Calculated properties

Compound, Space group, Case, Method, Remark, Formation energy [eV/atom], measured
FrSeO₂F, No. 11, -, r²SCAN, doubtful: the cell isn't fully relaxed, -1.63, -
KRbSn₂S₂O, No. 12, -, MACE-MPA-0 (machine-learned potential), doubtful: it relaxed to a cell whose proportions differ from the given one's by over 8%, -1.01, -
hafnium zirconium molybdenum silicide HfZrMoSi₂, No. 65, -, LDA, -, -0.85, -
Sn6SiO8, F-43m, -, PBEsol, -, -1.61, -
Sr-Ca-Pt-Ga compound SrCaPt₆Ga₄, No. 191, -, SevenNet-0 (machine-learned potential), -, -0.85, -
Hf2ZrTiSe8, C2/m, -, rev-vdW-DF2, -, -1.28, -
TiMo4S8Se2, Cm, "sheet, 1 layer", rVV10, -, -0.85, -
palladium cobalt nickel germanide Pd₂Co₂Ni₂Ge₃, No. 38, -, r²SCAN, -, -0.22, -
Ge₃Si₁₁, No. 8, -, HSE06, doubtful: it includes the strain energy of another functional's geometry, 0.01, -
B₄P₂AsSb, No. 8, -, BEEF-vdW, doubtful: it includes the strain energy of another functional's geometry, -0.03, -
polar orthorhombic ZrO₂, -, -, r²SCAN, -, -3.73, "ZrO2 (phase not stated): formation enthalpy -1097 kJ/mol, or -3.79 eV/atom (298 K)"
Cs-Hg compound Cs₅Hg₁₉, No. 87, -, r²SCAN, -, -0.25, -
VSn2S5Se, Cm, -, r2SCAN+D3(BJ), doubtful: it includes the strain energy of another functional's geometry, -0.62, -
potassium titanium chloride K₃TiCl₆, No. 148, -, HSE06, -, -2.04, -
Tl2ZrBr6, C2/m, -, r²SCAN, -, -1.51, -
Sc-Ru-In compound Sc₅Ru₄In, No. 123, -, LDA, doubtful: it includes the strain energy of another functional's geometry, -0.58, -
hafnium cobalt silicide HfCo₆Si₆, No. 191, -, r²SCAN, -, -0.46, -
Ta-Rh compound TaRh₃, No. 194, -, rVV10, -, -0.57, -
Re-Ga compound ReGa₃, No. 136, -, r²SCAN, doubtful: it includes the strain energy of another functional's geometry, -0.12, -
zirconium niobium vanadium nitride ZrNb₂VN₄, No. 25, -, HSE06, -, -1.28, -
Sb₃AsSe₆, No. 11, "atomically thin sheet, number of layers: 1", rev-vdW-DF2, doubtful: it includes the strain energy of another functional's geometry, -0.08, -
Zn₂PSb₃, No. 36, -, HSE06, doubtful: it includes the strain energy of another functional's geometry, 0.02, -
zirconium titanium oxide ZrTi₃O₈, No. 8, -, HSE06, -, -3.33, -
PtAg5, P4/mmm, -, MACE-MPA-0 (machine-learned potential), -, 0.00, -